| compound | symmetry | theory | average volume per atom [Å^3/atom] |
|---|---|---|---|
| Ag<sub>5</sub>OF<sub>4</sub> | I4/m | r2SCAN | 14.2 |
| Ba<sub>3</sub>Sn<sub>2</sub>Sb<sub>4</sub> | C2/c | r2SCAN+rVV10 | 39.3 |
| Sn<sub>2</sub>Se<sub>3</sub> | R-3m | r2SCAN+rVV10 | 26.0 |
| Hf<sub>4</sub>Zn<sub>2</sub>CN | P-3m1 | r2SCAN | 15.9 |